Calculations on Ru at the fcc Cu Σ13 (510)[001] symmetric tilt boundary (Cu-site substitution, d = 3.5 Å from the GB plane, GB area per solute 0.98 nm²) with r2SCAN (remark: this method missed its lab check) yield a ΔE_seg (bulk Cu substitutional reference, negative = exothermic segregation) of 0.00 eV.